First-principles data

With r²SCAN+rVV10, we obtain for one CH4 molecule in amorphous hydrogenated silicon with 10 at.% hydrogen content (simulated as H12Si108) (at one cell's bottleneck, in a ring of 10 Si atoms, centred 2.05 Å from the nearest atom of the undisturbed glass, closest contact H to Si 1.78 Å, at the transition state) (remark: a learned potential made the glass; bonds of the glass change; a lower path may be missing) a Bader charge of the molecule of -0.24 e, a longest bond length in the molecule of 1.109 Å, a largest displacement of an atom of the glass of 1.48 Å, a strain energy of the glass of 1.58 eV and a strain energy that stays once the gas is removed of 0.23 eV.
With r²SCAN molecular dynamics, we obtain for one impact of a neutral 25 eV Ne atom on Cl-terminated Si0.5Ge0.5(100)-(2×1) (one Cl per dimer atom) (incident along the normal, aimed at a point 0.1 Å from the highest Si atom, on a line that passes 0.64 Å from Cl 1.9 Å above the top and 0.10 Å from Si at the top, slab at 0 K, depths below the host's highest atom, negative above it) (remark: one trajectory, not a mean) a distance from the projectile to its nearest atom (at 29.4 fs) of 2.27 Å, a distance from the projectile to its nearest atom (at 38.6 fs) of 1.74 Å, a distance from the projectile to its nearest atom (at 64.1 fs) of 2.88 Å, a distance from the projectile to its nearest atom (at 87.1 fs) of 2.53 Å, a distance from the projectile to its nearest atom (at 99 fs) of 2.69 Å and a distance from the projectile to its nearest atom (at 122.6 fs) of 3.45 Å.